Simulation summary

crystal & space group & system & method & electron affinity (EA) [eV] \\
\hline
tetragonal Pb$_{4}$Se$_{3}$Te & P4/mmm, #123 & (110) face, slab thickness = 15.5 Å & HSE & 3.70 \\